Q: What does r2SCAN meta-GGA give for interstitial O in amorphous Ga-Zn-O with an Ga/Zn atomic ratio of 1/2 (peroxide when q = 0, with d(O–Zn) = 1.92, 2.08 Å for one O, d(O–Ga) = 1.88 Å and d(O–Zn) = 2.03 Å for the other) (remark: a learned potential made the glass; not checked against measurements, and a related check on crystals missed; one site in one model; includes a lasting rearrangement of the glass)?
A: The (0/2-) thermodynamic transition level above the valence band edge is 0.17 eV.

Q: What does r2SCAN+rVV10 give for freestanding monolayer 2H-MoS2 with CO at the S site (remark: such values missed their lab check)?
A: The (+/0) thermodynamic transition level above the valence band edge is -0.22 eV, the donor ionization energy (+/0) is 1.99 eV, the absolute (+1/0) transition level (vacuum level = 0) is -6.38 eV, the acceptor ionization energy (0/-) is 1.19 eV, the (0/-) thermodynamic transition level below the conduction band edge is 0.58 eV and the absolute (0/-1) transition level (vacuum level = 0) is -4.97 eV.